## Ca2Ni2Si (space group Fdd2)
r2SCAN meta-GGA results
R(450 nm): 45 %
R(550 nm): 52 %
R(633 nm): 52 %
R(650 nm): 52 %

## Co3Te2Se2 (space group C2/m)
r2SCAN meta-GGA results
shear modulus μ: 43.7 GPa
Young's modulus of elasticity: 109 GPa
transverse contraction ratio: 0.25
calculated density: 7.50 g/cm³
bulk modulus (K): 69.9 GPa
universal elastic anisotropy index: 0.47